Simulation summary

Task: estimate the HSE result for Al5YB2N8 (P3m1).
Answer: calculated band gap 2.81 eV

Q: What does HSE12 give for CsRbK4I6 (C2/m)?
A: The calculated band gap is 5.12 eV.

Q: What does rSCAN give for Nb3HfO8 (R-3m) (+2% biaxial strain in the (0001) plane)?
A: The calculated band gap is 0.00 eV.

Q: What does r²SCAN give for Sr4In2Zn6Sn3Ge5 (Fmm2) (-1.5% biaxial strain in the (001) plane)?
A: The calculated band gap is 0.00 eV.

Q: What does r²SCAN give for Ni2HfSi2 (I4/mmm) (+1.5% uniaxial strain along [100])?
A: The calculated band gap is 0.00 eV.

Q: What does HSE give for Al5Cu3NiIr (P4mm)?
A: The calculated band gap is 0.00 eV.

Q: What does HSE give for Na5HF4 (C2/m) (+1% biaxial strain in the (010) plane)?
A: The calculated band gap is 5.52 eV.

Q: What does HSE give for Zn2PbSe2Te (P3m1)?
A: The calculated band gap is 1.02 eV.